the reaction Ti(N(CH3)2)3(Cp)* + H* → Ti(N(CH3)2)3* + CpH* on Si-terminated TiSi(210) (axes b < c < a) / harmonic transition-state theory on RPBE//rev-vdW-DF2 (remark: the path may rise further; a lower path, on which other bonds change too, may exist; an H atom lies under the surface at this top, so a lower path may exist; only an estimate, as no saddle converged) / base-10 logarithm of the per-site forward rate constant in s⁻¹ at 200 °C and unit coverages: 5.7 / base-10 logarithm of the per-site forward rate constant in s⁻¹ at 300 °C and unit coverages: 7.3 / base-10 logarithm of the per-site forward rate constant in s⁻¹ at 400 °C and unit coverages: 8.3 / lg(k_rev/s⁻¹) at 300 °C, site-normalised, unit coverages: 8.7
reaction RuCl4* → RuCl3* + Cl* on Ru/Si-terminated CsCl-type RuSi(110) with 4.1 N(CH3)2 per nm² preadsorbed, in-plane cell area 0.97 nm² / harmonic transition-state theory on r2SCAN+rVV10//rev-vdW-DF2 (remark: the same calculation in rev-vdW-DF2 missed its lab check on clean surfaces' barriers; the surface itself rearranges; the layer rearranges into a higher form than its reference, and a lower one may exist; an adsorbed state may be short-lived; the saddle has no imaginary mode on a rigid slab; may be too fast, as any rise to the separated fragments isn't counted; may be bound too weakly, as this method favours another spin) / log10 kf(200 °C) in s⁻¹: 7.6 / log10 kf(300 °C) in s⁻¹: 8.6 / log10 kf(400 °C) in s⁻¹: 9.3
reaction Rh(acac)(cod)* → Rh(cyclo[CH2CH2CHCHCH2CHCHCH])(acac)* + H* on Rh(111) precovered with 15.9 Zn per nm², 1.57 nm² cell, acac: acetylacetonate, cod: 1,5-cyclooctadiene / harmonic transition-state theory on RPBE//rev-vdW-DF2 (remark: may be too fast, as any rise to the separated fragments isn't counted; the reactant is unbound in this method, so this means little) / log10 kf(200 °C) in s⁻¹: -12.4 / log10 kf(300 °C) in s⁻¹: -7.9 / log10 kf(400 °C) in s⁻¹: -4.7
dissociation of adsorbed SiCl2N(CH3)2 into adsorbed SiClN(CH3)2 and Cl on the Co/Si-terminated CoSi2(110) surface / harmonic transition-state theory on optB88-vdW//rev-vdW-DF2 (remark: the same calculation in rev-vdW-DF2 missed its lab check on barriers) / log10 kf(200 °C) in s⁻¹: 10.7 / log10 kf(300 °C) in s⁻¹: 11.3 / log10 kf(400 °C) in s⁻¹: 11.7 / lg(k_rev/s⁻¹) at 300 °C, site-normalised, unit coverages: 12.9
reaction Ru(acac)2(CO)2* + O* → Ru(acac)(CO)2* + CH3C(O)2CHC(CH3)O* on Ru(10-15) precovered with 5.9 O per nm², 1.69 nm² cell, acac: acetylacetonate / harmonic transition-state theory on optB88-vdW//rev-vdW-DF2 (remark: the same calculation in rev-vdW-DF2 missed its lab check on clean surfaces' barriers; the layer rearranges into a higher form than its reference, and a lower one may exist; the barrier may be too high, as the path starts above the reactants' lowest state; the saddle has no imaginary mode on a rigid slab; the search may have missed a lower arrangement of the layer; DFT didn't follow the whole path; may be too fast, as any rise to the separated fragments isn't counted) / base-10 logarithm of the per-site forward rate constant in s⁻¹ at 200 °C and unit coverages: -11.2 / base-10 logarithm of the per-site forward rate constant in s⁻¹ at 300 °C and unit coverages: -7.2 / base-10 logarithm of the per-site forward rate constant in s⁻¹ at 400 °C and unit coverages: -4.3
reaction Al(CH3)* → Al* + CH3* on Al/Cu-terminated θ-CuAl2(101) / harmonic transition-state theory on RPBE//rev-vdW-DF2 / log10 kf(200 °C) in s⁻¹: 1.7 / log10 kf(300 °C) in s⁻¹: 3.4 / log10 kf(400 °C) in s⁻¹: 4.6 / lg(k_rev/s⁻¹) at 300 °C, site-normalised, unit coverages: 6.0
the reaction Ni(CH3N(CH3)CH2CHN(CH3)CH3)Cl2* → NiCl2* + CH3N(CH3)CH2CHN(CH3)CH3* on Ni/Si-terminated NiSi(010) (axes b < a < c) / harmonic transition-state theory on r2SCAN+rVV10//rev-vdW-DF2 (remark: the same calculation in rev-vdW-DF2 missed its lab check on barriers; further bonds break past the saddle) / log10 kf(200 °C) in s⁻¹: 11.5 / log10 kf(300 °C) in s⁻¹: 11.8 / log10 kf(400 °C) in s⁻¹: 12.0 / lg(k_rev/s⁻¹) at 300 °C, site-normalised, unit coverages: 2.5
decomposition of adsorbed CHCCCHCCO to adsorbed CHCCCHC and adsorbed CO on the Ir(100) surface / harmonic transition-state theory on optB88-vdW//rev-vdW-DF2 (remark: the same calculation in rev-vdW-DF2 missed its lab check on barriers) / log10 kf(200 °C) in s⁻¹: 7.8 / log10 kf(300 °C) in s⁻¹: 8.8 / log10 kf(400 °C) in s⁻¹: 9.6 / lg(k_rev/s⁻¹) at 300 °C, site-normalised, unit coverages: 4.3
reaction H2* + Cl* -> HCl* + H* on aluminum/cobalt-terminated CoAl(110) precovered with 7.7 Cl/nm², in-plane cell area 0.91 nm² / harmonic transition-state theory on rev-vdW-DF2 (remark: this method missed its lab check on clean surfaces' barriers; it may split as it lands; DFT didn't follow the whole path) / base-10 logarithm of the per-site forward rate constant in s⁻¹ at 200 °C and unit coverages: 0.4 / base-10 logarithm of the per-site forward rate constant in s⁻¹ at 300 °C and unit coverages: 2.1 / base-10 logarithm of the per-site forward rate constant in s⁻¹ at 400 °C and unit coverages: 3.2
MoO2I2(a) → MoO2I(a) + I(a) on the Mo(110) surface with a preadsorbed zinc density of 14.3 atoms/nm², in-plane cell area 1.12 nm² / harmonic transition-state theory on r2SCAN+rVV10//rev-vdW-DF2 (remark: the same calculation in rev-vdW-DF2 missed its lab check on clean surfaces' barriers; an adsorbed state may be short-lived; it may split as it lands; may be too fast, as any rise to the separated fragments isn't counted) / log10 kf(200 °C) in s⁻¹: 12.0 / log10 kf(300 °C) in s⁻¹: 12.0 / log10 kf(400 °C) in s⁻¹: 12.1
reaction Ru(C6H6)(chd)* → Ru(chd)* + C6H6* on Al-terminated RuAl(100) precovered with 16.1 H per nm², 1.61 nm² cell, chd: 1,3-cyclohexadiene / harmonic transition-state theory on RPBE//rev-vdW-DF2 (remark: DFT didn't follow the whole path; may be too fast, as any rise to the separated fragments isn't counted) / log10 kf(200 °C) in s⁻¹: 0.2 / log10 kf(300 °C) in s⁻¹: 2.5 / log10 kf(400 °C) in s⁻¹: 4.1
Si3H8_ads + I_ads → SiH3SiH2SiH2_ads + HI_ads on the Si-terminated tetragonal MoSi2(112) surface pre-covered by 5.6 iodine atoms per square nanometre, in-plane cell area 1.24 nm² / harmonic transition-state theory on rev-vdW-DF2 (remark: this method missed its lab check on clean surfaces' barriers; the surface itself rearranges; the layer rearranges into a higher form than its reference, and a lower one may exist; the barrier may be far too high, as the path may not begin at the reactant's lowest pose; the search may have missed a lower arrangement of the layer) / base-10 logarithm of the per-site forward rate constant in s⁻¹ at 200 °C and unit coverages: -1.2 / base-10 logarithm of the per-site forward rate constant in s⁻¹ at 300 °C and unit coverages: 1.2 / base-10 logarithm of the per-site forward rate constant in s⁻¹ at 400 °C and unit coverages: 2.8 / lg(k_rev/s⁻¹) at 300 °C, site-normalised, unit coverages: 5.2
dissociation of adsorbed SiH2I2 into adsorbed SiH2I and adsorbed I on the Si-terminated (011) surface of IrSi (b < a < c setting) precovered with 7.6 Si per nm², in-plane cell area 1.57 nm² / harmonic transition-state theory on rev-vdW-DF2 (remark: this method missed its lab check on clean surfaces' barriers; DFT didn't follow the whole path) / log10 kf(200 °C) in s⁻¹: 11.4 / log10 kf(300 °C) in s⁻¹: 11.6 / log10 kf(400 °C) in s⁻¹: 11.7 / log10 γ at 300 °C, γ = reaction probability per gas-surface collision: -0.5
the reaction CH3CHCH2* → CH3CHCH* + H* on Al-terminated Ni2Al3(10-11) / harmonic transition-state theory on r2SCAN+rVV10//rev-vdW-DF2 (remark: the same calculation in rev-vdW-DF2 missed its lab check on barriers) / log10 kf(200 °C) in s⁻¹: 0.7 / log10 kf(300 °C) in s⁻¹: 3.0 / log10 kf(400 °C) in s⁻¹: 4.6 / lg(k_rev/s⁻¹) at 300 °C, site-normalised, unit coverages: 5.0 / log10 γ at 300 °C, γ = reaction probability per gas-surface collision: -0.4
the reaction CCCC(C)O* → CCCCC* + O* on Al/Cu-terminated η2-CuAl(001) (axes b < c < a) / harmonic transition-state theory on optB88-vdW//rev-vdW-DF2 (remark: the same calculation in rev-vdW-DF2 missed its lab check on barriers; the surface itself rearranges) / log10 kf(200 °C) in s⁻¹: 1.6 / log10 kf(300 °C) in s⁻¹: 3.7 / log10 kf(400 °C) in s⁻¹: 5.2 / lg(k_rev/s⁻¹) at 300 °C, site-normalised, unit coverages: -6.0
reaction Ti(N(CH3)2)2Cl2* → Ti(N(CH3)2)2Cl* + Cl* on Si-terminated C54-TiSi2(111) precovered with 8.8 Si per nm², in-plane cell area 1.36 nm² / harmonic transition-state theory on optB88-vdW//rev-vdW-DF2 (remark: the same calculation in rev-vdW-DF2 missed its lab check on clean surfaces' barriers; DFT didn't follow the whole path; may be too fast, as any rise to the separated fragments isn't counted) / log10 kf(200 °C) in s⁻¹: 8.8 / log10 kf(300 °C) in s⁻¹: 9.7 / log10 kf(400 °C) in s⁻¹: 10.3 / log10 γ at 300 °C, γ = reaction probability per gas-surface collision: -1.8